Simulation summary

Compound, Case, Functional, Remark, Result
Si(111):H with one H per top Si, "etch step (*Si)SiI3 + I(g) → *Si• + SiI4(g) (I• breaking the last Si-Si back bond; once the site has reacted with 2 HI), in-plane supercell area: 1.15 nm2", HSE06-D3(BJ)//r2SCAN+rVV10, not checked against measurements; other bonds change too; the path was followed in a higher electronic state; without the halogen atom's spin-orbit coupling, "ΔE_rxn (separated reactants → adsorbed products, before desorption) -1.90 eV"
the reaction WF6* → WF5* + F* on Si-terminated tetragonal WSi2(112) precovered with 4.8 I per nm², 1.24 nm² cell, RPBE//rev-vdW-DF2, "the surface itself rearranges; the layer rearranges into a higher form than its reference, and a lower one may exist; the barrier may be far too high, as the top wasn't joined to the reactant; no saddle, as the path falls straight to the products; the reactant is unbound in this method, so this means little", energy barrier of the proposed pathway from the adsorbed reactant 1.61 eV
reaction Mo((CH3)3CN)2(N(CH3)2)2* → Mo((CH3)3CN)2(CH3NCH2)(N(CH3)2)* + H* on Mo(321) precovered with 7.8 H per nm², periodic surface cell of 1.67 square nanometres, harmonic transition-state theory on r2SCAN+rVV10//rev-vdW-DF2, "the same calculation in rev-vdW-DF2 missed its lab check on clean surfaces' barriers; may be too fast, as any rise to the separated fragments isn't counted", "log10(k1/s⁻¹), forward step, T = 200 °C 7.2; log10(k1/s⁻¹), forward step, T = 300 °C 8.3; log10(k1/s⁻¹), forward step, T = 400 °C 9.1; log10(reaction probability per collision from the gas) at 300 °C, site blocking by the layer ignored 0.0"
pristine GaAs (110) facet, "surface Ga atom (bonded to 3 As, and to O of the adsorbate; 0.5 Å below the adsorbate-free surface's top heavy atom) beside intact adsorbed H2O, θ = 0.74 nm⁻²", r2SCAN ΔSCF on r2SCAN+rVV10 geometries, "its lab check passed, but had no case like this; its calibration, in a metal, may not carry over", "Ga 2p3/2 core ionization energy (relative to the vacuum level of the surface with no adsorbate, calibrated using one experimental peak) 1122.03 eV"